* MoSeTe [P-6m2], +1% biaxial strain in the (0001) plane: PBE+D3(BJ) electron band mass 0.69 m_e